Calculated properties

With HSE06, we obtain for Ta2Nb2CN [#156] (+2% biaxial strain in the (0001) plane) a density of states within about 0.2 eV of the Fermi energy of 0.326 states/eV per atom, a strain energy per atom of 16.31 meV/atom and an average in-plane stress (tensile positive) of 8.969 GPa.